C$_6$Nb$_3$TaV$_2$ (space group C2/m) | r²SCAN (remark: doubtful: it includes the strain energy of another functional's geometry) | E$_{form}$ -0.63 eV per atom
cubic AsB (space group F-43m), (110) surface, film thickness 11.8 Å | PBEsol | γ$_{surf}$ 1.70 J m⁻²
NbGe2 (space group P6222) | PBE | elastic tensor component C$_{33}$ 369.0 GPa | elastic tensor component C$_{44}$ 101.0 GPa
RbNiCl3 (space group P63/mmc), neutral Rb vacancy, 30-atom cell | PBEsol | net spin magnetic moment per cell 11 μB | maximum site-projected spin moment 1.279 μB